Al<sub>4</sub>CuTi [No. 123]; r²SCAN; phonon-limited resistivity at 300 K: 20 μΩ cm
YCu2Ga2 [I4/mmm]; GGA-PBEsol; phonon-limited resistivity at 300 K: 13 μΩ cm
Zr<sub>2</sub>Hf [No. 139]; r²SCAN; phonon-limited resistivity at 300 K: 40 μΩ cm
WTaGe<sub>2</sub>Si<sub>2</sub> [No. 65]; r²SCAN; phonon-limited resistivity at 300 K: 13 μΩ cm
Sc3NiCu2 [P4/mmm]; GGA-PBEsol; phonon-limited resistivity at 300 K: 21 μΩ cm
AgIr2Sn2 [P-3m1]; GGA-PBEsol; phonon-limited resistivity at 300 K: 15 μΩ cm
TiN [No. 194], B4-type starting model; r²SCAN; phonon-limited resistivity at 300 K: 19 μΩ cm; vs experiment: TiN (fcc, Fm-3m): resistivity = 21.7 μΩ cm (293 K)
PtIr<sub>2</sub>Sc<sub>4</sub> [No. 166]; GGA-PBEsol; phonon-limited resistivity at 300 K: 14 μΩ cm